Calculations on Ti13Mo6N21 (P-31m) with r²SCAN yield an incompressibility of 275 GPa. Calculations on Ti2Ir2Au2Al (Immm) with r²SCAN yield a density of 13.94 g/cc, an E_compound − E_competing phases of 101 meV atom⁻¹, a cohesive energy of 5.59 eV/atom and a DOS at E_F of 0.46 per eV per atom. With r2SCAN+U, we obtain for the (10-14) surface of NiAl2GeO6 (R3) (remark: may be polar) a surface energy γ of 1.7 J/m^2. Calculations on ZnGaSnSb3 (zinc gallium tin antimonide) (No. 44) with r2SCAN+rVV10 yield a computed E_g of 0.0 eV. Calculations on Al2(TeO3)3 (No. 176) with r2SCAN+rVV10 yield a shear modulus of 26 GPa and a Young's modulus (Y) of 66 GPa. With HSE06, we obtain for GdIn7Se20 (gadolinium indium selenide) (No. 1) a computed min. direct gap of 2.02 eV. Calculations on the (110) intermetallic Lu6Fe4Pd5 surface (No. 65) with r²SCAN yield a workfunction of 3.6 eV. With r2SCAN+rVV10, we obtain for Cd14TiTe16 (cadmium titanium telluride) (No. 111) a density of 5.64 g/cc, an E_compound − E_competing phases of 72 meV atom⁻¹ and a cohesive energy of 2.53 eV/atom. Calculations on KNbO2 (potassium niobium oxide) (No. 160) with r²SCAN (remark: no self-trapped carrier was found) yield an electron self-trapping energy of 0.00 eV. Calculations on Y3AsSe3 (Pm-3m) with r²SCAN yield a formation energy of -2.0 eV/atom. Calculations on CsSiCl2F3 (No. 5) with r2SCAN+rVV10 yield a formation energy of -2.7 eV/atom. Calculations on TaMo7Ge4Si12 (P4/mmm) (compare: mixture) with GGA-PBEsol yield a PBEsol band gap of 0.00 eV. With r²SCAN, we obtain for LaNi9Ge2 (lanthanum nickel germanide) (No. 141) a density of 8.80 g/cc, an E_compound − E_competing phases of 8 meV atom⁻¹, a cohesive energy of 4.76 eV/atom and a DOS at E_F of 0.58 per eV per atom. Calculations on the (110) face of Ba2RhH6 (barium rhodium hydride) (No. 139) (alternative slab cut) with r²SCAN yield a surface energy γ of 0.5 J/m^2. Calculations on Ca3HfP2Se2 (No. 65) with r2SCAN+rVV10 yield an incompressibility of 70 GPa. Calculations on half-Heusler ZrNiSi with r²SCAN yield a density of 6.08 g/cc, an E_compound − E_competing phases of 60 meV atom⁻¹ and a cohesive energy of 5.88 eV/atom. With r2SCAN+rVV10, we obtain for Mg2InNbN4 (magnesium indium niobium nitride) (No. 121) an incompressibility of 140 GPa. Calculations on Ti2TaC2N (No. 194) with r²SCAN yield a V/N of 10 A^3/atom. Calculations on Mg13Co3O16 (magnesium cobalt oxide) (No. 221) with HSE06 yield a computed E_g of 4.3 eV. Calculations on Mn7(As3O6)2(OH)8 (No. 148) with r2SCAN+U+rVV10 (remark: the magnetic order is undecided) yield a highest magnetic moment on any atom of 4.29 Bohr magnetons, a net magnetization of 0.11 T and an energetic preference for ferromagnetism over the lowest-lying alternative ordering of -4 meV per magnetic atom. Calculations on the (110) surface of LiRh2Al (Fm-3m) with r²SCAN yield a surface energy γ of 1.9 J/m^2. Calculations on H4Si3O4 (No. 122) with r2SCAN+D4 yield a formation energy of -1.6 eV/atom. Calculations on ZnGa2GeP4 (I-4) (no spin) with r²SCAN yield a density of 4.15 g/cc and a cohesive energy of 3.47 eV/atom. With GGA-PBEsol, we obtain for intermetallic CaPd2Ga2 (No. 139) a shear modulus of 29 GPa and a Young's modulus (Y) of 79 GPa. With GGA-PBEsol, we obtain for the (321) surface of KNi2P4 (I4/mmm) (no spin) a workfunction of 4.0 eV. With r2SCAN+rVV10, we obtain for NaSr4GaAs2Te3 (No. 66) a V/N of 32 A^3/atom. Calculations on lithium bismuthate (LiBiO3) (No. 52) with r2SCAN+rVV10 yield a net magnetization of 0.0 μB/atom. With r²SCAN, we obtain for the (010) face of Eu4ZrN4 (europium zirconium nitride) (No. 15) a workfunction of 2.3 eV. Calculations on CrB-type YSi (Cmcm) with r²SCAN yield a shear modulus of 70 GPa and a Young's modulus (Y) of 168 GPa. With r²SCAN, we obtain for MgZn2Be3S6 (Pna21) a V/N of 17 A^3/atom. Calculations on the (0001) surface of Ta5Au4C3 (P-3m1) with r²SCAN (remark: on the second side of (0001), next to Au) yield an energy barrier for dissociating gaseous H2O on the surface (r²SCAN) of 1.27 eV, an E_a(H2O* dissociation, r2SCAN) of 1.57 eV, an E_TS for H2O dissociation in r2SCAN of 1.27 eV and an E_FS(H2O dissociation, adjacent fragments, r²SCAN) of 0.75 eV. Calculations on W2Al (P4/nmm) with r²SCAN yield a formation energy of -0.1 eV/atom.